First-principles data

α-cristobalite SiO2(101) with 4.9 single silanols per nm², band of the Si-O stretch of O bonded to Hf and Si (mixed with the Hf-O stretch of O bonded to Hf and Si; one mode per cell) at the reacting site after the step O-HfI3* + H → O-HfI2* + HI (earlier: HfI4 binds at O-H and loses I as HI), 1.6 nm² cell by r²SCAN+rVV10 (remark: not checked against measurements; the product may have lower forms) -> I_IR per cell (E ⊥ surface) 340 km/mol